[a collision-limit estimate on ωB97M(2)//PBE0-D3(BJ)] the gas-phase reaction YCp3(CO) → YCp3 + CO (remark: not checked against measurements; at the collision or kT/h limit): log10 of the upper-bound first-order rate constant (s⁻¹) in the high-pressure limit at 300 °C = 13.1, log10 of the upper-bound first-order rate constant (s⁻¹) in the high-pressure limit at 400 °C = 13.1
[optB88-vdW//r2SCAN+rVV10] bare W(110), reaction MoCl5 → MoCl4* + Cl* at a full inhibitor layer of thiophene (bound by thiophene → C4H4S*; 2.7 per nm²), 1.48 nm² cell (remark: not checked against measurements): E(adsorbed products) − E(separated reactants) = -1.65 eV